Simulation summary

* amorphous phase of In-Ga-Zn-O with 5:1:3 cation stoichiometry, Zn atom (bonded to 4 O; 3.86 Å from the defect) at interstitial H (charge -1; as H on metal; nearest metals In at 1.8 Å, Zn at 1.9 Å, In at 2.7 Å, Zn at 2.8 Å and Zn at 3.6 Å): r2SCAN (remark: such values missed their lab check; a learned potential made the glass; usually not the lowest form at this charge) nuclear quadrupole coupling constant C_Q of ⁶⁷Zn 23.3 MHz, ηQ 0.53
* CaAuBi in P63mc, r2SCAN structure: r2SCAN (remark: without dispersion, so weakly bound layers or chains may lie too far apart; its Fermi surface is small, so slight doping could change this greatly) ρλ along the a axis at constant λ 147 ×10⁻¹⁶ Ω m², c-axis ρ₀λ figure of merit in the constant-mean-free-path approximation 299 ×10⁻¹⁶ Ω m², ρ·λ (constant-MFP model, with ρ taken as 3/Tr σ) 177 ×10⁻¹⁶ Ω m²
* interstitial Cu in amorphous Y₂Si₂O₇, mean over cells' lowest sites: PBEsol on r2SCAN geometries (remark: not checked against measurements; a learned potential made the glass) trap level Et − Ev (+2/+1) 0.96 eV, trap level Et − Ev (+1/-1) 3.07 eV
* dissociation of adsorbed CHC into adsorbed C2 and H on O-precovered Ru(0001) (3.9 O atoms per nm²), 1.02 nm² cell: harmonic transition-state theory on RPBE//rev-vdW-DF2 (remark: the layer rearranges into a higher form than its reference, and a lower one may exist) log10 of the forward rate coefficient in s⁻¹ at 200 °C -1.0, log10 of the forward rate coefficient in s⁻¹ at 300 °C 1.5, log10 of the forward rate coefficient in s⁻¹ at 400 °C 3.3, log10 of the backward rate constant in site⁻¹ s⁻¹ at 300 °C and unit coverages 8.1
* bare tungsten(110), reaction MoO2Cl2 → MoO2Cl* + Cl* at a full inhibitor layer of butanal (bound by butanal → C4H7O* + ½ H2; 4.0 per nm²), less one molecule per cell,, 1.48 nm² cell: optB88-vdW//r2SCAN+rVV10 (remark: not checked against measurements; an unconfirmed saddle) transition-state energy relative to the separated reactants -3.60 eV, barrier height measured from the adsorbed state 0.14 eV
* second transition state in the aqueous cleavage of the Si-N bond of SiH-NH at a corner of the cage Si4(NH)6, whose other corners bear H (a cluster model of silicon nitride) by F⁻, 3 further explicit waters, etchant at 1 mol/L, associative path; at this point: H transfer: ωB97M-V/SMD//B3LYP-D4 Wiberg bond order between the central Si and the leaving N 0.47, intrinsic atomic orbital (IAO) charge on the Si center 1.51 e, intrinsic atomic orbital (IAO) charge of the departing nitrogen -1.07 e
* an interstitial O2 molecule in amorphous In-Zn oxide (In:Zn = 2:1), at a site beside a void where it rests at charge 0 as a triplet O2 molecule, with O bonded to no metal, and O bonded to no metal: DD-PBE0 (remark: a learned potential made the glass; not checked against measurements, and a related check on crystals missed; one site in one model) correlation energy U 0.23 eV
* bare platinum(111), tricarbonyl(trimethylenemethane)ruthenium adsorbed on a full inhibitor layer of bis(dimethylamino)dimethylsilane (bound by SiMe2(NMe2)2 → SiC6H17N2* + ½ H2; 1.2 per nm²), less one molecule per cell,, 1.67 nm² cell: optB88-vdW//r2SCAN+rVV10 (remark: not checked against measurements) non-dissociative adsorption energy (negative if bound) -3.42 eV
* gas-phase reaction TeHEt → TeH + Et: CCSD(T)//PBE0-D3(BJ) (remark: spin-orbit coupling is treated only roughly) BDE at 298 K 215.2 kJ/mol
* an isolated pair of neutral Cr and Bi atoms, lowest electronic state found, head-on collision, by centre-of-mass energy: scalar-relativistic Hartree-Fock (remark: not checked against measurements; lacks spin-orbit coupling, which matters here) classical turning point at 1 eV 2.336 angstrom, classical turning point at 3 eV 2.107 angstrom, classical turning point at 10 eV 1.801 angstrom, classical turning point at 30 eV 1.499 angstrom, classical turning point at 100 eV 1.188 angstrom
* amorphous phase of In-Ga-Zn-O with 5:1:6 cation stoichiometry, O atom (bonded to 2 In and 2 Zn; 2.84 Å from the defect) at an O vacancy (charge +2; the missing O was bonded to 2 In and 1 Ga; nearest metals In at 2.2 Å, Ga at 2.5 Å, Zn at 3.2 Å, Zn at 3.3 Å and In at 3.3 Å): r2SCAN (remark: such values missed their lab check; a learned potential made the glass; includes a lasting rearrangement of the glass) nuclear quadrupole coupling constant C_Q of ¹⁷O 3.02 MHz, ηQ 0.85
* Ga–O bond cleavage in Ga(OH)₂(H₂O)-OGa(OH)₂(H₂O) (Ga₂O₃ cluster model) by HO₂⁻ in aqueous solution with the anion's O–O bond left intact, 3 further explicit waters, etchant at 1 mol/L, a path on which the metal first binds the new group: r2SCAN-D4/SMD//B3LYP-D4 (remark: this method missed its lab check; includes the metal's uptake of water; the metal may hold too few waters; forms with a further bridge, which can be much lower, were left out) ΔG(separated reactants → Int3, 25 °C) with the bond unbroken and a new metal-bound group other than H₂O -59.2 kJ/mol, relative Gibbs energy of TS4 (Ga-O bond breaking, 25 °C, separated reactants set to zero) -24.1 kJ/mol, product-complex free energy at 25 °C, referenced to the free reactants -42.1 kJ/mol
* Al₃Nb in I4/mmm, (1 1 2) surface plane, axes: 3.8 × 3.8 × 8.6 Å: optB88-vdW//rev-vdW-DF2 (remark: not checked against measurements) vacuum work function 4.44 eV
* (111)-oriented CoSi₂–N–CoSi₂ sandwich with Si-terminated CaF2-structure leads and 8.2 interlayer atoms per nm², listed from the bottom up, close-packed rows parallel, the two leads twinned: r2SCAN (remark: an idealized interface; a lower structure may exist) net charge per unit area of the N from Bader analysis -20.1 e/nm²
* pristine AlN(101̄0), Cl atom (bonded to Si, and to Al of the surface) of intact adsorbed SiMe3Cl, coverage 1.08 per nm²: HSE06 ΔSCF on r2SCAN+rVV10 geometries (remark: not checked against measurements; at best metastable, as a reacted form is lower) shift in chlorine 2p3/2 binding energy from that of chlorine bonded to silicon in trimethylchlorosilane (TMCS) vapor 0.38 eV
* amorphous phase of In-Ga-Zn-O with 2:3:1 cation stoichiometry, In atom (bonded to 5 O; to 6 O without the defect; 2.67 Å from the defect) at an O vacancy (charge +2; the missing O was bonded to 1 In, 2 Ga and 1 Zn; nearest metals Ga at 1.9 Å, Ga at 2.2 Å, Zn at 2.3 Å, In at 2.7 Å and Ga at 3.0 Å): r2SCAN (remark: not checked against measurements; a learned potential made the glass; without the cell's charged background, about 0.2 eV higher per unit of positive charge; with the core hole its sign may differ) initial-state In 1s core-level binding energy shift relative to the In average in the defect-free film 0.23 eV, initial-state indium 1s core-electron binding energy minus that of the same atom without the defect 0.27 eV
* single Ir atom on S-deficient freestanding monolayer GaS, one S atom removed from the top surface: RPBE on r2SCAN+rVV10 geometries (remark: not checked against measurements; the highest hop lies on one face, not in the crossing) permeation barrier across the sheet, referenced to the lowest-energy site 5.50 eV
* prereaction complex for gas-phase formation of Al(OOH)F₂ and HF from AlF₃ and H₂O₂ by protonolysis, singlet: ωB97X-D3(BJ) hydrogen–fluorine distance for the bond that the reaction forms 1.85 angstrom, Mayer bond order (MBO) of the H–F bond created during the reaction 0.06
* indium zinc oxide (amorphous, 1 In per 1 Zn), In atom (bonded to 5 O; to 6 O without the defect; 2.56 Å from the defect) at an O vacancy holding one H (charge +1; as H on metal; the missing O was bonded to 3 In and 1 Zn; nearest metals Zn at 1.9 Å, In at 2.2 Å, In at 2.6 Å, In at 2.7 Å and Zn at 2.7 Å): r2SCAN (remark: not checked against measurements; a learned potential made the glass; without the cell's charged background, about 0.2 eV higher per unit of positive charge; with the core hole its sign may differ) initial-state In 1s core-level binding energy shift relative to the In average in the defect-free film 0.05 eV, initial-state indium 1s core-electron binding energy minus that of the same atom without the defect 0.26 eV
* HNMe2 adsorbed on chlorinated rutile TiO2(110), with 2.6 terminal Cl and 2.6 bridging Cl per nm², coverage 0.87 per nm², intact: r2SCAN+rVV10 surface distortion energy 0.51 eV, molecular deformation energy on adsorption 0.09 eV, adsorbate-surface interaction energy relative to the deformed fragments -2.23 eV, nonlocal vdW term of the adsorption energy -0.42 eV
* amorphous Si₃N₄ surface with 4.3 NH₂ nm⁻² and 4.3 NH nm⁻², reaction N-H* + HfCl4 → N-HfCl3* + HCl at a full inhibitor layer of CF3COOH (bound by CF3COOH + NH2* → C2O2F3* + NH3; 3.4 per nm²), less one molecule per cell,, 1.16 nm² cell: ωB97M-V//r2SCAN+rVV10 (remark: not checked against measurements; its edge-sharing tetrahedra may be unusually reactive; one patch of a glass that a learned potential made; the slab has a lower form) transition-state energy relative to the separated reactants -0.16 eV, barrier height measured from the adsorbed state 1.01 eV, increase in TS energy caused by the inhibitor, relative to the uninhibited surface, each at its best site 1.16 eV, ΔEr for forming the adsorbed products from the non-interacting reactants -0.52 eV, E(separated products) − E(separated reactants) -0.13 eV
* monoclinic HfO₂ in P2₁/c, Mo in an interstitial position (Moᵢ), in its lowest form at each charge: r2SCAN (remark: not checked against measurements) charge-state +1 relaxation volume, Fermi level pinned to the valence band edge 17.2 Å³, relaxation volume in charge state +1 with the Fermi level at the conduction band minimum 18.1 Å³
* isolated slab with 8 metal-atom layers built from bulk ferroelectric Pca21 Hf₀.₅Zr₀.₅O₂ in the (011) orientation, polar axis c, Hf and Zr in alternate planes, with 2 × (O replaced by 2 F) on each face per 37 Å² cell: r2SCAN+rVV10 (remark: not checked against measurements; the k-mesh can miss a band edge) ionization energy (IE) of the surface toward which the polarization points 8.19 eV, IP (P⁻ surface) 9.86 eV, Eea (positively polarised face) 4.81 eV, EA of the negatively polarized surface 6.47 eV, calculated bandgap (counting any surface states) 3.39 eV
* amorphous phase of In-Ga-Zn-O with 4:1:1 cation stoichiometry, O atom (bonded to 4 In; 3.15 Å from the defect) at an O vacancy (charge 0; the missing O was bonded to 2 In, 1 Ga and 1 Zn; nearest metals Ga at 1.3 Å, In at 2.0 Å, In at 2.4 Å, Zn at 2.5 Å and In at 3.5 Å): r2SCAN (remark: not checked against measurements; a learned potential made the glass; with the core hole its sign may differ) initial-state O 1s core-level binding energy shift relative to the O average in the defect-free film 0.27 eV, initial-state oxygen 1s core-electron binding energy minus that of the same atom without the defect 0.23 eV